First-principles data

Task: estimate the r2SCAN result for LaRuGe2 (space group P21/m).
Answer: bulk modulus 110 GPa

Task: estimate the HSE06 result for AgGa2AsSe2 (space group I-4m2).
Answer: calculated band gap 0.9 eV

Task: estimate the r2SCAN result for Nb11Ru (space group Immm).
Answer: reflectance (450 nm) 58 %, reflectance (550 nm) 61 %, reflectance (633 nm) 62 % and reflectance (650 nm) 62 %

Q: What does r2SCAN give for SrCaGe4 (space group Immm)?
A: The shear modulus is 24.4 GPa, the Young's modulus is 62.7 GPa, the Poisson ratio is 0.28, the density is 4.71 g/cm³, the hydrostatic bulk modulus is 47.1 GPa and the universal anisotropy index is 0.93.

Q: What does r2SCAN give for AlTa6C3S6 (space group C2/m)?
A: The mean interband ε2 from 800 to 2500 nm is 16.

Q: What does r2SCAN + spin-orbit coupling give for KPaTeO6 (space group P-31c)?
A: The valence spin splitting is 0.00 meV, the valence spin splitting coefficient α is 0.00 eV Å, the conduction spin splitting is 0.00 meV and the conduction spin splitting coefficient α is 0.00 eV Å.

Q: What does r2SCAN give for MgPtSn2 (space group P21/m)?
A: The resistivity times mean free path along worst axis is 28.2 ×10⁻¹⁶ Ω m².

Q: What does r2SCAN+U give for Li2MnV(PO4)2(OH)2 (space group P-1)?
A: The volume is 10 Å³ per atom.

Task: estimate the r2SCAN result for Zr2GeSi (space group P21/m).
Answer: field gradient Vzz (Ge) -6.69 ×10²¹ V/m², field gradient's asymmetry (Ge) 0.62, quadrupole coupling size (Ge) 31.7 MHz, highest NQR line (Ge) 5.12 MHz, field gradient Vzz (Si) -2.07 ×10²¹ V/m² and field gradient's asymmetry (Si) 0.08

Task: estimate the r2SCAN+rVV10 shifted to the HSE06 gap result for RbNaYCl5 (space group C2/c).
Answer: refractive index at 589 nm (along c) 1.62, refractive index at 589 nm (perpendicular to the bc plane) 1.64 and refractive index at 589 nm (along b) 1.64

Task: estimate the r2SCAN result for FrAm2Ta3O10 (space group P4/mmm).
Answer: mean Bader basin volume (Fr) 37.7 Å³, mean Bader basin volume (Am) 18.8 Å³, mean Bader basin volume (Ta) 9.4 Å³ and mean Bader basin volume (O) 13.9 Å³

Task: estimate the r2SCAN result for Ba2Pd2Au (space group C2/m).
Answer: states at the Fermi level 0.29 per eV per atom